Simulation summary

Task: estimate the PBEsol on HSE06 geometries result for a complex of a silicon antisite on the nitrogen site and a nitrogen vacancy in beta-silicon nitride (charge -3, spin 1/2, on the N site with 3 Si at a mean 1.74 Å and the N site with 3 Si at a mean 1.74 Å, about C1 symmetry, nucleus: Si with 3 N at 1.85 to 1.90 Å and 1 Si at 2.34 Å, with the most spin).
Answer: spin-up minus spin-down electron count in the atom's Voronoi cell 0.201 electrons

Q: What does PBEsol on HSE06 geometries give for a complex of hafnium-site silicon and a hafnium vacancy in baddeleyite-type hafnium oxide (charge -3, spin 1/2, about C1 symmetry, nucleus: Hf with 7 O at 2.04 to 2.24 Å, 2.21 Å from the atom with the most spin)?
A: The spin-up minus spin-down electron count in the atom's Voronoi cell is -0.009 electrons.

Q: What does DD-PBE0 on HSE06 geometries give for Cu on Si's site in diamond cubic Si (space group Fd-3m) (charge 0, spin 1/2, about Cs symmetry, nucleus: Si with 1 Cu at 2.28 Å and 3 Si at 2.32 to 2.37 Å, 3.8 Å from the atom with the most spin) (remark: not the lowest state that a search found; not HSE06's ground state; may be spin-contaminated; sensitive to the k-mesh)?
A: The spin-up minus spin-down electron count in the atom's Voronoi cell is 0.061 electrons.

Q: What does DD-PBE0 on HSE06 geometries give for silicon-site manganese in 4H-silicon carbide (space group P6₃mc) (4H polytype, charge 0, spin 3/2, on the hexagonal site of Si, about C3v symmetry, nucleus: Si with 4 C at 1.85 to 1.89 Å, 3.09 Å from the atom with the most spin, mean of 3 alike) (remark: may be spin-contaminated)?
A: The spin-up minus spin-down electron count in the atom's Voronoi cell is 0.014 electrons.

Task: estimate the hybrid DFT (HSE06) result for a complex of silicon-site carbon and a silicon vacancy in zinc-blende SiGe (an ordered alloy, charge -1, spin 1/2, about Cs symmetry, nucleus: Si with 4 Ge at 2.40 to 2.45 Å, 4.33 Å from the atom with the most spin, mean of 2 alike) (remark: the ground state is unsure; may be spin-contaminated).
Answer: spin-up minus spin-down electron count in the atom's Voronoi cell 0.042 electrons, s-projected spin magnetization within the atom's PAW sphere 0.003 electrons, Np↑ − Np↓ in the atom's PAW sphere 0.014 electrons and Nd↑ − Nd↓ in the atom's PAW sphere 0.001 electrons

Task: estimate the r²SCAN on HSE06 geometries result for interstitial H in rutile TiO2 (space group P42/mnm) (charge 0, spin 1/2, about C1 symmetry, nucleus: Ti with 6 O at 1.90 to 2.01 Å, 3.56 Å from the atom with the most spin).
Answer: spin-up minus spin-down electron count in the atom's Voronoi cell 0.028 electrons

Task: estimate the DD-PBE0 on HSE06 geometries result for Pb on Si's site in α-quartz SiO2 (space group P3221) (charge +1, spin 1/2, about C1 symmetry, nucleus: Si with 4 O at 1.58 to 1.70 Å, 1.7 Å from the atom with the most spin) (remark: HSE06, which gave the structure, may spread the hole too far).
Answer: spin-up minus spin-down electron count in the atom's Voronoi cell -0.013 electrons

Task: estimate the PBEsol on HSE06 geometries result for a complex of nitrogen-site carbon and a nitrogen vacancy in sinoite (disilicon dinitride oxide) (charge -1, spin 1/2, about C1 symmetry, nucleus: Si with 1 O at 1.64 Å and 2 N at 1.72 to 1.75 Å, with the most spin).
Answer: spin-up minus spin-down electron count in the atom's Voronoi cell 0.383 electrons

Q: What does r²SCAN on HSE06 geometries give for an arsenic vacancy in zinc-blende gallium arsenide (charge +2, spin 1/2, about C3v symmetry, nucleus: Ga with 4 As at 2.45 to 2.46 Å, 7.83 Å from the atom with the most spin, mean of 6 alike) (remark: this charge is never the stable one)?
A: The spin-up minus spin-down electron count in the atom's Voronoi cell is 0.002 electrons.

Q: What does r²SCAN on HSE06 geometries give for gallium-site chromium in wurtzite gallium nitride (space group P6₃mc) (charge +1, spin 1, about C3v symmetry, nucleus: Ga with 4 N at 1.94 to 1.95 Å, 5.52 Å from the atom with the most spin, mean of 3 alike)?
A: The spin-up minus spin-down electron count in the atom's Voronoi cell is 0.000 electrons.

Q: What does DD-PBE0 on HSE06 geometries give for P on O's site in beta-Ga2O3 (space group C2/m) (charge +2, spin 1/2, on the O site with 3 Ga at a mean 1.91 Å, about C1 symmetry, nucleus: P with 1 O at 1.64 Å and 2 Ga at 2.24 to 2.38 Å, part of the defect and with the most spin) (remark: this charge is never the stable one)?
A: The spin-up minus spin-down electron count in the atom's Voronoi cell is 0.593 electrons.

Task: estimate the hybrid DFT (HSE06) result for interstitial N in InGaZnO4 (space group P2/m) (Ga and Zn ordered in rows, charge +2, spin 1/2, about Cs symmetry, nucleus: In with 6 O at 2.10 to 2.39 Å, 3.07 Å from the atom with the most spin, mean of 2 alike).
Answer: spin-up minus spin-down electron count in the atom's Voronoi cell 0.004 electrons, s-projected spin magnetization within the atom's PAW sphere 0.002 electrons, Np↑ − Np↓ in the atom's PAW sphere 0.002 electrons and Nd↑ − Nd↓ in the atom's PAW sphere 0.001 electrons

Q: What does DD-PBE0 on HSE06 geometries give for a complex of oxygen-site nitrogen and a fluorine interstitial defect in bixbyite indium oxide (charge -1, spin 1/2, about C1 symmetry, nucleus: In with 5 O at 2.14 to 2.29 Å and 1 N at 2.18 Å, 2.18 Å from the atom with the most spin) (remark: a lower, rearranged state exists)?
A: The spin-up minus spin-down electron count in the atom's Voronoi cell is -0.005 electrons.

Task: estimate the hybrid DFT (HSE06) result for zinc-site iron in wurtzite zinc oxide (space group P6₃mc) (charge +1, spin 5/2, about C3v symmetry, nucleus: Fe with 4 O at 1.89 to 1.90 Å, part of the defect and with the most spin).
Answer: spin-up minus spin-down electron count in the atom's Voronoi cell 4.214 electrons, s-projected spin magnetization within the atom's PAW sphere 0.012 electrons, Np↑ − Np↓ in the atom's PAW sphere 0.066 electrons and Nd↑ − Nd↓ in the atom's PAW sphere 4.068 electrons

Task: estimate the hybrid DFT (HSE06) result for oxygen-site nitrogen in rutile tin dioxide (charge +3, spin 1, about C1 symmetry, nucleus: Sn with 5 O at 1.97 to 2.07 Å, 2.56 Å from the atom with the most spin) (remark: this charge is never the stable one).
Answer: spin-up minus spin-down electron count in the atom's Voronoi cell 0.008 electrons, s-projected spin magnetization within the atom's PAW sphere -0.003 electrons, Np↑ − Np↓ in the atom's PAW sphere -0.001 electrons, Nd↑ − Nd↓ in the atom's PAW sphere 0.009 electrons and f-orbital spin population in the atom's PAW sphere 0.002 electrons